When an In atom (bonded to 5 O at 2.05 to 2.26 Å) in amorphous indium gallium zinc oxide with an atomic ratio of In:Ga:Zn = 4:1:1 (pristine, quenched model 7) is calculated with HSE06 on r²SCAN geometries (remark: such values missed their lab check, which had only other elements; a learned potential made the glass), the indium-115 quadrupolar coupling C_Q is -196 MHz.
We ran RPBE on O substituting for N at the Σ3 (111)[1-10] symmetric tilt grain boundary in rock-salt TiN (solute coverage of one atom per 0.70 nm²) (remark: not checked against measurements; the fracture surfaces are metastable) and found that its Rice-Wang change in cleavage work per impurity atom (negative when embrittling), impurity at its minimum-energy site on either cleaved surface is -2.07 eV.
When the reaction Ti(CH2)(CH3)Cp2* → Ti(CH3)Cp2* + CH2* on Si-terminated TiSi(210) (axes b < c < a) is calculated with RPBE//rev-vdW-DF2, the energy barrier for the surface reaction from the adsorbed initial state is 0.82 eV.
When C on O's site next to Ge on Ga's site in beta-Ga2O3 in C2/m (charge 0, spin 1/2, on the Ga site with 4 O at a mean 1.84 Å and the O site with 3 Ga at a mean 1.87 Å, about C1 symmetry, nucleus: O with 1 Ge at 1.79 Å and 2 Ga at 1.98 to 2.03 Å, 2.97 Å from the atom with the most spin) is calculated with r²SCAN on HSE06 geometries (remark: the sign means little, as η is near 1), the oxygen-17 quadrupole coupling constant (QCC) is 5.39 MHz.
We ran LAK on r²SCAN geometries on an O atom (bonded to 3 In and 1 Ga; 2.64 Å from the defect) at an O vacancy holding one H (charge -1; as H on metal; the missing O was bonded to 1 In and 2 Ga; nearest metals Ga at 1.5 Å, In at 1.6 Å, Ga at 2.3 Å, Ga at 3.3 Å and In at 3.4 Å) in amorphous indium gallium oxide with an atomic In:Ga ratio of 1:2 (remark: such values missed their lab check; a learned potential made the glass; metals trap two of the electrons, and in HSE06 such forms are almost never as stable as charge +1) and found that its C_Q(¹⁷O) is 2.77 MHz.
We ran HSE06 hybrid DFT on the Cl–N complex (Cl_C–N_C) in 4H-silicon carbide (4H polytype, charge -1, spin 1/2, on the hexagonal site of C and the hexagonal site of C, about C1 symmetry, nucleus: N with 3 Si at 1.75 to 1.78 Å, part of the defect, 3.54 Å from the atom with the most spin) and found that its isotropic hyperfine parameter A_iso of ¹⁴N is 1.25 MHz, its axial part b of the ¹⁴N hyperfine interaction (A∥ = a_iso + 2b) is 0.08 MHz, its ¹⁴N NQCC is -2.18 MHz, its quadrupolar asymmetry parameter ηQ is 0.16, its Voronoi spin population of the atom is 0.003 electrons and its p-orbital spin population in the atom's PAW sphere is 0.001 electrons.
When interstitial H in amorphous In-Ga-Zn-O with an In:Ga:Zn atomic ratio of 2:1:2 is calculated with HSE06 (relaxed in HSE06) + transition-state theory with r²SCAN prefactors (remark: a learned potential made the glass; the activation energy is too high, to judge by measurements), the sample-to-sample spread (σ) of the diffusion activation energy Ea, q = +1, over 100–400 °C is 0.16 eV.
When the etch step (*Ge)2(*GeI)GeI + H2O(g) + H2O(g) → (*Ge)2(*GeI)Ge(OH) + HI(g) + H2O(g) (H2O replacing I, with a second H2O as the proton's relay) on Ge(100)-(2×1):I with one I on each dimer atom (1.28 nm² supercell) is calculated with HSE06-D3(BJ)//r²SCAN+rVV10 with a ωB97M-V cluster correction (remark: not checked against measurements), the combined adsorption energy of the two reactant molecules before reaction (negative = exothermic) is -0.60 eV, the energy of the separated products relative to the separated reactants is 0.84 eV, the ΔE from separated reactants to adsorbed products, prior to desorption is 0.25 eV and the E_des of both gaseous products is 0.59 eV.
When GaAlAs2 in the P-4m2 structure with 3.12% substitution of As by C (6.8×10²⁰ cm⁻³) (long-range-ordered alloy, regularly spaced neutral dopants, constrained to the pristine r2SCAN cell, no SO coupling) is calculated with TASK on r²SCAN geometries (remark: not checked against measurements), the p/NA is 1.
We ran r²SCAN ΔSCF on an In atom (neighbours O at 2.07, 2.19, 2.22, 2.27 and 2.35 Å; H at 1.83 Å; nearest metal In at 3.12 Å; 1.83 Å from the defect) at interstitial H (charge -1; as H on metal; nearest metals In at 1.8 Å, In at 2.1 Å, In at 2.4 Å, Zn at 3.0 Å and Zn at 3.1 Å) in amorphous In-Zn oxide (In:Zn = 2:1) (remark: not checked against measurements; a learned potential made the glass; usually not the lowest form at this charge; without the cell's charged background, about 0.2 eV higher per unit of positive charge) and found that its In 3d BE shift vs. mean In BE of the defect-free film is -0.41 eV.
When one impact of a neutral 35 eV Ar atom on adsorbate-free Ru(0001) (normal impact, in-plane distance from the aim point 0.77 Å for outermost-layer Ru and 1.30 Å for Ru at depth 2.0 Å, sample at 0 K, depths referenced to the topmost host atom, negative outward) is calculated with r²SCAN molecular dynamics (remark: one trajectory, not a mean), the instantaneous projectile kinetic energy (t = 29.5 fs) is 10.40 eV, the instantaneous projectile kinetic energy (t = 38.6 fs) is 9.34 eV, the instantaneous projectile kinetic energy (t = 56.1 fs) is 13.95 eV, the instantaneous projectile kinetic energy (t = 64 fs) is 14.56 eV, the instantaneous projectile kinetic energy (t = 71.7 fs) is 14.77 eV and the instantaneous projectile kinetic energy (t = 87.1 fs) is 14.81 eV.
When a freestanding 1.85-nm-thick (111)-oriented thin film of ScAl in No. 221 (19 atomic layers, Al-terminated on both sides, T = 300 K, transport along [1-21]) is calculated with r2SCAN meta-GGA (remark: not checked against measurements), the Sharvin conductance per unit width is 5.89 G₀/nm, the ballistic conductance per unit area is 0.247 ×10¹⁵ S/m², the specific ballistic conductance (G/A) divided by its bulk value is 0.645 and the σ/σ_bulk in the constant relaxation time approximation with τ = τ_bulk is 0.350.
We ran DFT (PBEsol) on polar orthorhombic (Pca21) ZrO2 ((101) film at +2% biaxial strain, uniform polarization reversal through the tetragonal structure) (remark: the same calculation in r2SCAN+rVV10 missed its lab check; real films switch at far lower fields) and found that its Ec,int from the path's maximum slope, forward direction is 7.5 MV/cm and its intrinsic switching field from the maximum slope of the energy path, backward is 7.5 MV/cm.
When the etch step CH2F2(g) → CH2F (on 1 N) + F (on 1 Si), with the surface's N-Si parted (CH2F2 breaking its C-F bond) on unpassivated β-Si3N4 (10-10) surface (cell area 1.32 nm²) is calculated with r²SCAN+rVV10 (remark: charges from the smooth valence density), the Bader charge of the reacting N atom at the transition state is -2.31 e, the Bader charge of the reacting Si atom at the transition state is 3.13 e, the Bader charge of the reacting C atom at the transition state is 0.79 e and the Bader charge of the reacting F atom at the transition state is -0.74 e.
When an In atom (bonded to 5 O; 3.44 Å from the defect) at an O vacancy (charge +2; the missing O was bonded to 2 Ga and 1 Zn; nearest metals Ga at 2.0 Å, Ga at 2.3 Å, Ga at 2.6 Å, Zn at 2.7 Å and In at 3.4 Å) in amorphous indium gallium zinc oxide with an atomic ratio of In:Ga:Zn = 1:4:1 is calculated with LAK on r²SCAN geometries (remark: such values missed their lab check, which had only other elements; a learned potential made the glass; includes a lasting rearrangement of the glass), the indium-115 quadrupolar coupling C_Q is 206 MHz.
We ran rev-vdW-DF2 on a single Cl atom adsorbed on clean MgO(100) (remark: not checked against measurements) and found that its adsorption energy referenced to the isolated gas-phase atom (negative if bound) is -1.471 eV.
We ran RPBE//r²SCAN+rVV10 on the etch reaction ScF3(s) + H2O(g) → ScF2(OH)(g) + HF(g) of bulk crystalline ScF3 in Pm-3m (remark: only r2SCAN+rVV10 has a lab check's verdict) and found that its total reaction energy per atom removed is 3.10 eV.
When the reaction ZrCpCl3* + SiCl3* → ZrCpCl2* + SiCl4* on Si-terminated ZrSi2(021) (axes c < a < b) is calculated with optB88-vdW//rev-vdW-DF2 (remark: this method puts whole depositions too far uphill), the ΔEr (each adsorbed species calculated separately) is 0.68 eV.
We ran r²SCAN+rVV10 on a C atom (in C4H10AlO; bonded to 3 H and C; one of 2 alike) of the adsorbed product of the step AlMe2(OiPr) → AlMe(OiPr)* + Me* on bare wurtzite ZnO(10-10) surface (0.75 nm⁻² coverage) (remark: the product may have lower forms) and found that its r(C-H) is 1.09 Å, its d(C–C) is 1.51 Å and its z coordinate relative to the highest non-hydrogen atom of the slab without adsorbate is 2.9 Å.
We ran B3LYP-D4/C-PCM on the cleavage of the B–O bond in the borosilicate glass model cluster B(OH)2-OSi(OH)3 by aqueous H3PO4 (associative attack at 1 molar etchant, with 6 more water molecules included explicitly) (remark: this method missed its lab check) and found that its increase in Gibbs energy at 25 °C across the pair of points setting the barrier in ωB97M-V is 45.1 kJ mol⁻¹.
We ran r²SCAN+rVV10 on rev-vdW-DF2 geometries on an ordered monolayer of the thiol C11H25NS (R-SH → RS* + ½ H2, R = 11-aminoundecyl) on bare Ta(110) (3.72 molecules per nm², 2 per cell) (remark: not checked against measurements) and found that its reaction energy per molecule relative to the uncoated surface and gas-phase molecules (negative = favorable) is -4.09 eV and its φ (uncoated substrate) is 5.01 eV.
When the reaction O-Zr(NMe2)3* + H2O → O-Zr(NMe2)2(OH)* + HNMe2 (co-reactant's ligand exchange; following O-H* + Zr(NMe2)4 → O-Zr(NMe2)3* + HNMe2; the grafted Zr is bonded to two O and one OH of the surface) on non-crystalline Ta2O5 with 4.7 surface OH per nm² (1.27 nm² supercell) is calculated with ωB97M-V//r²SCAN+rVV10 (remark: not checked against measurements; one patch of a glass that a learned potential made; the reference surface relaxed to a lower form; the starting fragment isn't quite the equation's), the energy of adsorption before reaction, with negative values for bound states is -0.72 eV and the overall reaction energy at the best site found, separated reactants to separated products is -0.64 eV.
We ran RPBE//r²SCAN+rVV10 on the ligand transfer F* + AlCl(CH3)2 → CH3* + AlFCl(CH3), which hands CH3 to a top Al atom (originally bonded to 2 O and 2 F; already with 2 CH3 in place of as many F) on α-Al2O3(0001) slab with a fluorinated surface holding 10.2 F per nm² (1.37 nm² supercell) (remark: not checked against measurements; a state may be metastable; the starting surface has a lower form) and found that its ΔEr between separated reactants and separated products, surface in its lowest-lying structure found is 1.33 eV.
When anatase TiO2:Zn,Ta (4 Zn and 8 Ta at Ti sites, 12-formula-unit cell) (lowest in energy of the arrangements tried, relaxed to σij = 0, P-1 space group, ideal anatase frame with a ≤ b, one domain, fixed-strain response at 0 K) is calculated with DFT (PBEsol) (remark: the same calculation in r2SCAN+rVV10 missed its lab check), the b-axis large-signal dielectric constant κ for a ±1 MV/cm field swing is 26.7, the induced dielectric polarization P_ind (E ∥ b, 1 MV/cm) is 2.27 μC/cm² and the ESD at 1 MV/cm along b is 1.13 J/cm³.